DFT results

When Y2SnS (R3m) is calculated with r²SCAN, the real part of the dielectric function at 633 nm is -1.4 and the optical dielectric constant (imaginary part, 633 nm) is 18.

We ran r²SCAN on monoclinic HgO12Pu3Tl2 (C2/m) and found that its distance between the nearest plutonium and oxygen atoms is 1.77 angstrom, its distance between the nearest mercury and oxygen atoms is 2.26 angstrom and its distance between the nearest thallium and oxygen atoms is 2.76 angstrom.

When monoclinic CLa8Ni2 (C2/m) is calculated with r²SCAN, the n(La 5d) per atom summed over filled states is 2.2, the EF-referenced center of mass of the occupied La 5d partial DOS is -1.36 eV, the n(La 4f) per atom summed over filled states is 0.1, the EF-referenced center of mass of the occupied La 4f partial DOS is -1.27 eV, the n(Ni 3d) per atom summed over filled states is 8.8 and the EF-referenced center of mass of the occupied Ni 3d partial DOS is -2.12 eV.

When hexagonal Al4Ge2Sr3 (P-62m) is calculated with r²SCAN, the average interband ε₂ between 800 and 2500 nm is 32.